- Ta4Nb2C2N (P1): GGA-PBEsol mean bond length at the C site for 6-fold coordination 2.168 Å